Simulation summary

Crystal	Symmetry	Case	Theory	Remark	Result
perovskite SrZrO3	-	(001) film at -2% biaxial strain, space group P21/m, pseudocubic axes a ≤ b	PBEsol on r2SCAN+rVV10 geometries	not checked against measurements	average Born effective charge of O along the a axis -2.82 e; ⟨Z*bb⟩ of O -2.81 e; site-averaged BEC of O along c -2.79 e
gas-phase dissociative electron attachment e⁻ + HfMeCl2 → HfCl2⁻ + CH3	-	-	CCSD(T)//ωB97X-D3(BJ)	not checked against measurements	thermodynamic threshold energy at 0 K 1.69 eV
clean Ru(0001) surface	-	tricarbonyl(2,3-dimethylbutadiene)ruthenium adsorbed on a full inhibitor layer of aniline (bound by aniline → C6H6N* + ½ H2; 1.9 per nm²), less one molecule per cell,, 10 Pa gas pressure, 1.57 nm² cell	transition-state theory on rev-vdW-DF2//r2SCAN+rVV10	not checked against measurements; with estimated vibrations	base-10 logarithm of the equilibrium fractional coverage of the intact adsorbate at 250 °C, without reactions 0.0
dissociative attachment process e + InCl2(NSi2H6) → Cl + InCl(NSi2H6)⁻ in the gas phase	-	-	PBE0-D3(BJ)//ωB97X-D3(BJ)	not checked against measurements	thermodynamic threshold energy at 0 K 0.56 eV
an isolated pair of neutral Ar and Au atoms	-	lowest electronic state found, classical scattering by the repulsive part of the potential, by centre-of-mass energy	scalar-relativistic PBE0	not checked against measurements	σMT(E = 100 eV) 4.35 Å²; σMT(E = 300 eV) 2.71 Å²; σMT(E = 1000 eV) 1.49 Å²; σMT(E = 3000 eV) 0.771 Å²
fluorinated α-phase Al2O3(0001) with 15.3 F per square nanometre	-	ligand transfer F* + BCl3 → Cl* + BFCl2, which hands Cl to a top Al atom (originally bonded to 3 O and 3 F; already with 2 Cl in place of as many F), lateral cell area of 1.37 nm²	rev-vdW-DF2//r2SCAN+rVV10	not checked against measurements	adsorption energy before reaction (negative if bound) -0.29 eV
the reaction AlH(Me-amd)* → AlH* + Me-amd* on Al-terminated RuAl(100)	-	Me-amd: N,N'-dimethylacetamidinate	RPBE//rev-vdW-DF2	-	ETS − EIS, with the adsorbed reactant as initial state 0.15 eV
Si(110), with one H on each top Si atom	-	reaction SiH3Me → SiH2Me* + H* (opening one of the surface's Si-Si bonds; SiH3Me = methylsilane), 1.25 nm² cell	ωB97M-V//r2SCAN+rVV10	r2SCAN+rVV10 missed its lab check on barriers	ETS − EIS, with the adsorbed state as initial state (IS) 2.94 eV; ΔE‡ relative to the separated reactants 2.69 eV
molybdenite (molybdenum disulfide)	P63/mmc	magnesium substituting for molybdenum (MgMo)	DD-RSH-CAM	-	E(0/-) - E_VBM 0.23 eV; E_CBM - E(0/-) 1.24 eV
clean Mo(110) surface	-	Cl atom (in Cl4W; bonded to W, and to 2 Mo of the surface) of the adsorbed product of the step WCl5 → WCl4* + Cl*, adsorbed at an areal density of 0.89/nm²	PBEsol ΔSCF on r2SCAN+rVV10 geometries	not checked against measurements; the product may have lower forms	chemical shift of the chlorine 2p3/2 binding energy relative to chlorine bonded to hydrogen in HCl vapour, corrected by adding the work function of the adsorbate-free surface -3.37 eV
HfO2/SiO2 on Si(110)	-	Si dangling bond (backed by three Si, a centre of the Pb family) near the interface, 0.9 Å into the Si from interface 1, the upper (110) face of Si against SiO2, total charge 0, reaction: Si• + H2 → Si-H + H	LC-ωPBE + transition-state theory with a kT/h prefactor	one path at one site in one model; the released atom ends up bonded, not free; the same calculation in HSE06 missed its lab check	order of magnitude, log10(k/s⁻¹), of the forward rate with zero-point vibrational energy correction at 125 °C -1.6; order of magnitude, log10(k/s⁻¹), of the forward rate with zero-point vibrational energy correction at 400 °C 4.5; common logarithm of the zero-point-corrected back-reaction rate in s⁻¹ at 125 °C 4.3; common logarithm of the zero-point-corrected back-reaction rate in s⁻¹ at 400 °C 8.1
silicon nitride	-	struck Si lattice atom, beta-Si3N4 lattice, 182-atom simulation box at 0 K, single 39.1 eV recoil event from a site 4-fold coordinated by N, roughly 3° off [11-20], 25° off head-on with a bonded neighbor, N atom 1.6 Å along and 0.7 Å off the launch line	RPBE on r2SCAN geometries	not checked against measurements	stored energy of the relaxed damage 9.40 eV
beta-gallium oxide	-	calcium substituting for gallium (CaGa), Wyckoff letter i, multiplicity 4, bonded to 6 O, mean bond length 2.00 Å	r2SCAN with HSE06 band edges + a polaron self-interaction correction	this method missed its lab check on levels	E_ZPL (electron capture, initial charge 0) 2.96 eV; lattice relaxation energy for electron capture by the 0 charge state 1.08 eV; mean phonon energy ħω for electron capture at q = 0 56 meV; HR factor S, lower limit (e⁻ capture, charge state 0) 19.3; classical energy barrier to non-radiative electron capture by the defect in charge state 0 0.81 eV; emission FWHM at room temperature for electron capture in charge state 0 0.65 eV
reaction 5 Al(C2H5)3(g) + TiBr4(g) → TiAl(s) + 4 Al(C2H5)2Br(g) + 7/2 C2H4(g) + 7/2 C2H6(g)	-	-	optB88-vdW//rev-vdW-DF2	this method missed its lab check, putting depositions too far uphill	ΔE_rxn (electronic) -0.05 eV; Gibbs reaction energy at 200 °C, all gases at 1 bar each -3.16 eV; Gibbs reaction energy at 300 °C, all gases at 1 bar each -3.78 eV; Gibbs reaction energy at 400 °C, all gases at 1 bar each -4.37 eV
the second transition state in the aqueous cleavage of the Si-Si bond of Si(SiH3)F2-SiH3 (a cluster model of silicon) by OH⁻	-	3 further explicit waters, etchant at 1 mol/L, associative path; at this point: Si-Si breaks	ωB97M-V/SMD//B3LYP-D4	-	Wiberg bond order (WBO) of the silicon–silicon bond to the leaving group 0.20; partial charge on the central Si from IAO population analysis 1.55 e; IAO partial charge of the leaving silicon atom -0.25 e
gaseous Ti(SH)2⁻	-	anion of: bis(sulfanyl)titanium	ωB97M-V//ωB97X-D3(BJ)	a ground state's spin is unsure	ground-state spin multiplicity (2S + 1) 2
gaseous AlMeCl2(NHMe2)	-	-	PBE0-D3(BJ)	-	μ 6.19 D; HOMO level -7.85 eV; theoretical ΔE_HOMO-LUMO 7.18 eV; ZPE 355.8 kJ/mol; standard-state entropy at 298 K 436 J/(mol K); harmonic frequency of the strongest IR band 516 cm-1
wet chemical oxidation of the Ga-P bond in GaP (cluster model Ga(OH)2(H2O)-PH2) by aqueous H2O2	-	reactants plus 3 explicit H2O, etchant conc. 1 M, multistep oxidative route	ωB97M-V/C-PCM//B3LYP-D4	this method missed its lab check; the change with temperature is unreliable; probably too high, as this functional overestimates saddles with a long O-O bond; the metal has fewer neighbors than in many solids, so may react far more easily than its film; the metal may hold too few waters; ωB97M-V's barriers on metals are below measured ones	base-10 logarithm of the per-bond Eyring rate in s⁻¹ at 80 °C and an etchant concentration of 1 mol L⁻¹ -5.2
rhodium silicide	P213	freestanding [110]-oriented nanowire, 0.59 nm in diameter,, 14-atom Rh7Si7 repeat unit, axial transport at 300 K	PBEsol on rescaled r2SCAN geometries	not checked against measurements	Sharvin conductance 1.63 G₀; Sharvin conductance per unit area 0.466 ×10¹⁵ S/m²; Sharvin conductance per unit area relative to the bulk value 4.63; conductivity normalised by its bulk value at the same constant τ 3.83
clean Cu(100) surface	-	Mo atom (in ClMoO2; bonded to 2 O and Cl, and to Cu of the surface) of reacted MoO2Cl2 (split into ClMoO2 (on Cu) and Cl (on Cu)), adsorbed at an areal density of 0.99/nm²	RPBE ΔSCF on r2SCAN+rVV10 geometries	not checked against measurements; other products may be lower; less sure for a transition metal in a compound	EB(Mo 3d5/2) + Φ(adsorbate-free surface) − EB(Mo 3d5/2, Mo bonded to 2 O and 2 Cl in MoO2Cl2 gas) -5.58 eV
F on O's site in amorphous Ga-Zn oxide (Ga:Zn = 1:5)	-	at an O site originally bonded to Ga at 1.80 Å, Zn at 1.89 Å, Zn at 1.98 Å, Fermi level at the conduction band minimum, against ½F2 and ½O2	r²SCAN	a learned potential made the glass; not checked against measurements; one site in one model; the ion has left its site, so it's more like an interstitial near a neutral vacancy	formation energy in charge state -1 1.14 eV
aqueous cleavage of the Si-H bond of Si(OH)-H on an edge of a ten-atom cage cut from silicon and capped with H, as on a (100) face (a cluster model of silicon) by HF2⁻	-	with 3 extra explicit water molecules and 1 M etchant, via an associative route	PBE0-D3(BJ)/SMD//B3LYP-D4	this method missed its lab check	free energy of activation ΔG_act (25 °C, max. rise from reactants or any prior minimum) 74.4 kJ/mol; base-10 logarithm of the per-bond Eyring rate in s⁻¹ at 25 °C and an etchant concentration of 1 mol L⁻¹ -0.2
CO precursor or reactant on an unpassivated monoclinic HfO2(001) surface	-	molecular adsorption, coverage 0.95 nm⁻²	HSE06-D3//r2SCAN+rVV10	the surface is metastable, as it has a lower form; a bond of the surface opens	adsorbate binding energy Eb (more negative = stronger binding) -1.46 eV
interstitial O near the interface of amorphous HfO2 on amorphous InGaZnO4	-	1.4 Å into the amorphous InGaZnO4 from interface 1, bonded to 1 O at charge +2, bonded to 1 Ga + 3 Zn at charge -2	HISS	one site in one model; a metastable level in HSE06; includes a wider rearrangement of the stack; the defect moves or rebonds away from this site; the same calculation in HSE06 missed its lab check	trap energy ET − EV for the -1/-2 transition, with respect to the a-InGaZnO4 valence band 2.38 eV
bare W(110)	-	reaction Hf(OtBu)4 → C16H35HfO4* + H* (by C-H scission; Hf(OtBu)4 = tetrakis(tert-butoxo)hafnium) at a full inhibitor layer of 3-hexyne (bound by hexyne → C6H9* + ½ H2; 3.4 per nm²), less one molecule per cell,, 1.48 nm² cell	optB88-vdW//r2SCAN+rVV10	not checked against measurements	reaction energy to the adsorbed products, relative to the separated reactants -1.12 eV
amorphous In-Zn oxide (In:Zn = 1:3)	-	In atom (bonded to 5 O; 2.03 Å from the defect) at an O vacancy (charge +2; the missing O was bonded to 3 In and 1 Zn; nearest metals In at 2.0 Å, In at 2.2 Å, In at 2.6 Å, Zn at 2.8 Å and Zn at 2.9 Å)	r²SCAN	not checked against measurements; a learned potential made the glass; includes a lasting rearrangement of the glass; without the cell's charged background, about 0.2 eV higher per unit of positive charge; with the core hole its sign may differ	In 1s binding energy shift without final-state effects, relative to the In average in the defect-free film 0.29 eV; In 1s binding energy shift in the initial-state approximation, relative to the same atom without the defect 0.12 eV
H-transfer step from adsorbed C2H5 to the Rh(111) surface, C2H5* → CH3CH* + H*	-	-	rev-vdW-DF2	not checked against measurements	energy of reaction with all species adsorbed separately -0.36 eV
Zn(ads) on Ni(111)	-	-	detailed balance with unit sticking on rev-vdW-DF2	this method missed its lab check on binding energies	base-10 logarithm of the desorption rate constant in s⁻¹ at 200 °C -1.9; base-10 logarithm of the desorption rate constant in s⁻¹ at 300 °C 0.8; base-10 logarithm of the desorption rate constant in s⁻¹ at 400 °C 2.7
Ti/C co-substituted wurtzite Al0.67Sc0.33N (4.17% of cation sites Ti, 4.17% of anion sites C)	-	stress-free, one Al30Sc16Ti2C2N46 SQS, homogeneous ferroelectric reversal along the path through the layered-hexagonal nonpolar reference	r2SCAN+rVV10	-	volume per cation site at the transition state 22.18 Å^3; transition-state c/a ratio 1.285; theoretical band gap Eg (at the transition state) 1.59 eV
4H-silicon carbide	-	iron at an interstitial site (Fe_{i}), M_tot = 2 μ_B at q = +2, M_tot = 3 μ_B at q = +1, metastable state at q = +2	HSE06	a lower electronic state was found	E(2+/+) - E_VBM 0.31 eV; E_CBM - E(2+/+) 2.83 eV
gaseous GaF2(SMe2)	-	name: (dimethyl sulfide)difluorogallium	ωB97M-V//ωB97X-D3(BJ)	not checked against measurements	adiabatic EA (anion relaxes to weakly associated fragments) 2.46 eV
single Ru impurity atom in glassy SiO2 with 1 OH group to 6 Si	-	charge state 0, averaged over the lowest-energy site in each cell	r²SCAN	not checked against measurements; the glass is a bond-switching model	solution energy relative to bulk Ru 4.12 eV; E_sol (ref. free Ru atom) -2.15 eV